Computed values

MnNiZn4Cd2 (P4/mmm)
functional: r2SCAN meta-GGA
average DOS within approximately ±0.2 eV of the Fermi level: 0.337 states/eV per atom
spin polarization around the Fermi energy: -13.35 %
maximum local spin moment: 3.707 μB